DFT results

trigonal ScZrPd₂Zn₂ (P-3m1, trigonal) / r²SCAN / N_3d(E_F) of Sc in states/(eV·Sc atom) 0.98 / N_4d(E_F) of Zr in states/(eV·Zr atom) 1.21 / N_4d(E_F) of Pd in states/(eV·Pd atom) 0.19 / N_3d(E_F) of Zn in states/(eV·Zn atom) 0.008
hcp Os / r²SCAN / color coordinate L* 76 / a* 2 / CIELAB b* (+ yellow, − blue) -12 / chroma C* 12